## diamond cubic Si (Fd-3m), Ga on Si's site next to Ga on Si's site, net spin 1 μB at charge -1 and 0 μB at charge -2
DD-r2SCAN results
remark: the pair isn't bound at some charges
charge-state transition level (-/2-) referenced to the VBM: 0.88 eV
charge-state transition level (-/2-) under the CBM: 0.27 eV

## baddeleyite (ZrO2), interstitial O, total spin moment of 0 μB in the +2 charge state and 1 μB in the +1 charge state
HSE06 results
remark: one charge is never the lowest (negative U)
charge-state transition level (2+/+) referenced to the VBM: 1.03 eV
charge-state transition level (2+/+) under the CBM: 4.26 eV

## tetragonal BaTiO3 (P4mm), interstitial Pt
G0W0 from r2SCAN + r2SCAN relaxation energies results
remark: the perfect host is probably unstable at 0 K; a lower state may be missing; spin-orbit coupling matters here, and is left out; less sure for a partly filled d or f shell; a charge may not be stable; the host's gap is unsure; not converged with the cell's size; not checked against measurements
charge-state transition level (3+/2+) referenced to the VBM: 0.21 eV

## zinc-blende InP, Cr incorporated on the In sublattice, total spin moment of 3 μB in the 0 charge state and 4 μB in the -1 charge state
HISS results
remark: this method missed its lab check
charge-state transition level (0/-) referenced to the VBM: 0.68 eV
charge-state transition level (0/-) under the CBM: 1.04 eV
measured: InP (F-43m): defect level above the valence band = 0.96 eV (for Cr, deep acceptor), defect level below the conduction band = 0.39 eV (for Cr, acceptor, isolated substitutional, temperature-dependent resistivity and Hall)

## monoclinic HfO2, Sn incorporated on the Hf sublattice neighboring Y incorporated on the Hf sublattice, most stable configuration of each charge state
HSE06 results
remark: not checked against measurements
charge-state transition level (0/-) referenced to the VBM: 0.64 eV
pressure coefficient of the (0/-1) transition level relative to the valence band maximum: -7 meV/GPa
pressure derivative of the (0/-1) level depth below the conduction-band minimum: 7 meV/GPa

## MgZn7Se8 (F-43m, #216), Nb incorporated on the Zn sublattice, chemically ordered alloy, 4b site, 4 Se neighbors, mean bond length 2.47 Å
r2SCAN with HSE06 band edges results
remark: less sure for a partly filled d or f shell; the host's gap may be too narrow
charge-state transition level (2+/+) referenced to the VBM: 0.55 eV
charge-state transition level (2+/+) under the CBM: 1.94 eV

## β-Si3N4 (P6_3/m, #176), B incorporated on the Si sublattice neighboring a vacancy on the N sublattice, N site, CN = 3 (Si), d_avg = 1.73 Å, M = 0 μB (q = 0), 1 μB (q = -1)
r2SCAN results
remark: one charge is never the lowest (negative U); this method missed its lab check
charge-state transition level (0/-) referenced to the VBM: 4.17 eV
charge-state transition level (0/-) under the CBM: 0.82 eV

## wurtzite GaN, B incorporated on the Ga sublattice neighboring a vacancy on the N sublattice, spin state with total moment 1 μB for defect charge +2 and 0 μB for defect charge +1, metastable form of the defect at charge +1
HSE06 results
remark: one charge is never the lowest (negative U)
charge-state transition level (2+/+) referenced to the VBM: 0.69 eV
charge-state transition level (2+/+) under the CBM: 2.52 eV

## CH_S substitutional complex in monolayer 1T-PtS2 without substrate
HSE06 results
remark: such values missed their lab check
charge-state transition level (+/0) referenced to the VBM: 0.17 eV
charge-state transition level (+/0) under the CBM: 2.52 eV
(+1/0) charge transition level relative to the vacuum level: -6.85 eV
charge-state transition level (0/-) referenced to the VBM: 1.07 eV
charge-state transition level (0/-) under the CBM: 1.62 eV
(0/-1) charge transition level relative to the vacuum level: -5.95 eV

## Al2SbAs (P-4m2, #115), Cl incorporated on the As sublattice, ordered alloy
G0W0 from r2SCAN + r2SCAN+rVV10 relaxation energies results
remark: spin-orbit coupling matters here, and is left out; not converged with the cell's size; not checked against measurements
charge-state transition level (2+/0) referenced to the VBM: 0.79 eV

## wurtzite BeO, Gd incorporated on the Be sublattice
r2SCAN with HSE06 band edges results
remark: the host's gap may be too narrow; this method missed its lab check; 4f levels left out
charge-state transition level (0/-) referenced to the VBM: 8.38 eV
charge-state transition level (0/-) under the CBM: 1.18 eV
charge-state transition level (-/2-) referenced to the VBM: 8.63 eV
charge-state transition level (-/2-) under the CBM: 0.93 eV

## zinc-blende GaAs (F-43m, #216), Cu incorporated on the Ga sublattice neighboring Sn incorporated on the Ga sublattice, most stable configuration of each charge state
HSE06 results
charge-state transition level (0/-) referenced to the VBM: 0.27 eV
pressure coefficient of the (0/-1) transition level relative to the valence band maximum: 1 meV/GPa
pressure derivative of the (0/-1) level depth below the conduction-band minimum: 116 meV/GPa